DFT results

harmonic transition-state theory on rev-vdW-DF2 run on dissociation of adsorbed (CH₃)₃CNH₂ into adsorbed (CH₃)₃CNH and H on Mo(110) (remark: this method missed its lab check on barriers) finished: 200 °C forward rate constant, log10(k/s⁻¹) = 7.3, 300 °C forward rate constant, log10(k/s⁻¹) = 8.3, 400 °C forward rate constant, log10(k/s⁻¹) = 8.9, log10 of the reverse rate constant in s⁻¹ at 300 °C, per site at unit coverages = -0.1, log10 of the fraction of gas-phase collisions with the surface that lead to reaction at 300 °C = 0.0
harmonic transition-state theory on rev-vdW-DF2 run on ligand dissociation step Ru[C(CH2)3](CO)(ad) → Ru(CO)(ad) + C(CH2)3(ad) at the (0001) face of Ru, tmm: trimethylenemethane (remark: this method missed its lab check on barriers; close to its periodic image, so may depend on the cell's size) finished: 200 °C forward rate constant, log10(k/s⁻¹) = 4.2, 300 °C forward rate constant, log10(k/s⁻¹) = 5.6, 400 °C forward rate constant, log10(k/s⁻¹) = 6.7, log10 of the reverse rate constant in s⁻¹ at 300 °C, per site at unit coverages = 7.3